First-principles data

| Formula | Space group | System | Functional | Remark | Result |
|---|---|---|---|---|---|
| Xe | P63/mmc, #194 | -2.4% isotropic strain within the (0001) plane | LDA | - | energy relative to the unstrained cell 3.959 meV/atom; mean in-plane stress, positive in tension -0.455 GPa |
| Na3BrI2 | Cm, #8 | Cm ordering, 50% unlike pairs | DD-RSH-CAM | - | calculated band gap 6.45 eV |
| WNi8 | I4/mmm, #139 | - | PBEsol | - | bulk modulus 249 GPa |
| PtTiGeSi | P4mm | - | HSE06 | doubtful: it includes the strain energy of another functional's geometry | formation energy -0.48 eV per atom |
| BaIn2B2O7 | Cmcm, #63 | lattice parameters set to BaGa2B2O7 values | PBEsol | - | electron effective mass 0.41 electron masses |
| PbReF6 | R-3 | - | PBEsol | - | electron effective mass 2.10 electron masses |
| ordered CsPbI0.75Cl2.25 | Pm, #6 | +2% isotropic strain within the (100) plane | PBEsol | - | electron effective mass 0.81 electron masses |
| Ag6SeO6 | R-3, #148 | +2% isotropic strain within the (11-20) plane | PBEsol | - | density of states within about 0.4 eV of the Fermi level 0.228 states/eV per atom; energy relative to the unstrained cell 2.212 meV/atom; mean in-plane stress, positive in tension 1.394 GPa |